Computed values

baddeleyite-type HfO2, point defect Ru_i, total magnetic moment 2 μB for q = +2 and 1 μB for q = +1; HISS (remark: the spin is unsure; such values missed their lab check); vertical emission energy if radiative (electron capture at charge +2) 2.32 eV; vertical photoionization energy (electron release from charge +1) 4.18 eV
bixbyite In2O3 (space group Ia-3), V_O–V_O center, total magnetization (μB): 1 for q = +3, 0 for q = +2, metastable minimum for q = +3; hybrid DFT (HSE06) (remark: one charge is never the lowest (negative U); the pair isn't bound at some charges; such energies were too low in their lab check); vertical emission energy if radiative (electron capture at charge +3) 0.73 eV; vertical photoionization energy (electron release from charge +2) 2.05 eV
diamond cubic Si (space group Fd-3m), Au on Si's site, net spin 1 μB at charge 0 and 0 μB at charge -1; HISS (remark: the spin is unsure; a lower electronic state was found; such values missed their lab check); vertical emission energy if radiative (electron capture at charge 0) 0.51 eV; vertical photoionization energy (electron release from charge -1) 0.81 eV; vertical emission energy if radiative (hole capture at charge -1) 0.61 eV; vertical photoionization energy (hole release from charge 0) 0.91 eV
wurtzite GaN, point defect Re_Ga, total magnetic moment 1 μB for q = +3 and 2 μB for q = +2; DD-r2SCAN (remark: such values missed their lab check); vertical emission energy if radiative (electron capture at charge +3) 2.47 eV; vertical photoionization energy (hole release from charge +3) 1.22 eV
4H-SiC (space group P63mc), Cl on C's site next to a vacancy of C, on the quasi-cubic site of C and the quasi-cubic site of C, net spin 0 μB at charge +3 and 1 μB at charge +2, in a metastable form at charge +3; DD-r2SCAN (remark: such values missed their lab check); vertical emission energy if radiative (electron capture at charge +3) 1.82 eV; vertical photoionization energy (electron release from charge +2) 3.04 eV; vertical emission energy if radiative (hole capture at charge +2) 0.46 eV; vertical photoionization energy (hole release from charge +3) 1.69 eV
monoclinic ZrO2, point defect Li_Zr, total magnetic moment 1 μB for q = 0 and 0 μB for q = -1; HISS (remark: such values missed their lab check); vertical emission energy if radiative (electron capture at charge 0) 2.32 eV; vertical photoionization energy (electron release from charge -1) 5.75 eV
beta-Si3N4 (space group P6_3/m), point defect Au_Si, total magnetic moment 1 μB for q = -2 and 0 μB for q = -3; HISS (remark: such values missed their lab check); vertical emission energy if radiative (electron capture at charge -2) 1.73 eV; vertical photoionization energy (electron release from charge -3) 3.66 eV; vertical emission energy if radiative (hole capture at charge -3) 2.97 eV; vertical photoionization energy (hole release from charge -2) 4.89 eV
α-quartz SiO2 (space group P3221), Sb on Si's site, net spin 0 μB at charge +1 and 1 μB at charge 0; hybrid DFT (HSE06) (remark: such energies were too low in their lab check); vertical emission energy if radiative (electron capture at charge +1) 2.47 eV; vertical photoionization energy (electron release from charge 0) 6.20 eV; vertical emission energy if radiative (hole capture at charge 0) 1.62 eV; vertical photoionization energy (hole release from charge +1) 5.35 eV
zinc-blende InP, point defect H_i, total magnetization (μB): 1 for q = 0, 0 for q = -1, metastable minimum for q = 0; hybrid DFT (HSE06) (remark: one charge is never the lowest (negative U); such energies were too low in their lab check); vertical emission energy if radiative (electron capture at charge 0) 0.35 eV; vertical photoionization energy (electron release from charge -1) 1.25 eV; vertical emission energy if radiative (hole capture at charge -1) 0.10 eV; vertical photoionization energy (hole release from charge 0) 1.00 eV
alpha-Al2O3 (space group R-3c), interstitial Co, net spin 0 μB at charge +3 and 1 μB at charge +2, in a metastable form at charge +2; DD-r2SCAN (remark: a lower electronic state was found; such values missed their lab check); vertical emission energy if radiative (electron capture at charge +3) 5.51 eV; vertical photoionization energy (electron release from charge +2) 8.89 eV; vertical emission energy if radiative (hole capture at charge +2) 1.26 eV; vertical photoionization energy (hole release from charge +3) 4.64 eV
zinc-blende Si0.5Ge0.5, point defect Ge_i, atomically ordered alloy, net magnetization 1 μB/cell (q = +1), 0 μB/cell (q = 0), metastable structure at q = +1; HISS (remark: one charge is never the lowest (negative U); the same atoms are lower as another defect; such values missed their lab check); vertical emission energy if radiative (electron capture at charge +1) 0.62 eV; vertical photoionization energy (hole release from charge +1) 0.73 eV
HfZrO4 (space group Pc), Pt on Hf's site, net spin 1 μB at charge -1 and 0 μB at charge -2, in a metastable form at charge -1; hybrid DFT (HSE06) (remark: such energies were too low in their lab check); vertical emission energy if radiative (electron capture at charge -1) 2.27 eV; vertical photoionization energy (electron release from charge -2) 4.66 eV
diamond-cubic Ge, point defect Se_Ge, total magnetic moment 0 μB for q = +2 and 1 μB for q = +1; DD-r2SCAN (remark: such values missed their lab check); vertical emission energy if radiative (electron capture at charge +2) 0.48 eV; vertical photoionization energy (electron release from charge +1) 0.53 eV; vertical emission energy if radiative (hole capture at charge +1) 0.17 eV; vertical photoionization energy (hole release from charge +2) 0.22 eV
wurtzite AlN (space group P6_3mc), point defect C_i, total magnetization (μB): 0 for q = +2, 1 for q = +1, metastable minimum for q = +2; DFT (r2SCAN) (remark: such energies were too low in their lab check); vertical emission energy if radiative (electron capture at charge +2) 1.99 eV; vertical photoionization energy (electron release from charge +1) 4.59 eV; vertical emission energy if radiative (hole capture at charge +1) 0.32 eV; vertical photoionization energy (hole release from charge +2) 2.91 eV
C (space group Fd-3m), Ge on C's site next to a vacancy of C, net spin 1 μB at charge -1 and 0 μB at charge -2; hybrid DFT (HSE06) (remark: such energies were too low in their lab check); vertical emission energy if radiative (electron capture at charge -1) 2.47 eV; vertical photoionization energy (electron release from charge -2) 2.58 eV; vertical emission energy if radiative (hole capture at charge -2) 2.71 eV; vertical photoionization energy (hole release from charge -1) 2.82 eV